Task: estimate the r2SCAN on HSE06 geometries result for a pair made of a B dopant on a Ga site and a missing Ga atom (B_{Ga}–v_{Ga}) in zinc-blende gallium monoarsenide (#216) (charge -1, spin 1, about Cs symmetry, nucleus: As with 4 Ga at 2.45 to 2.48 Å, 4.07 Å from the atom with the most spin, mean of 2 alike).
Answer: quadrupole coupling constant e²qQ/h of ⁷⁵As 11.9 MHz and integrated spin magnetization in the atom's Voronoi volume 0.042 electrons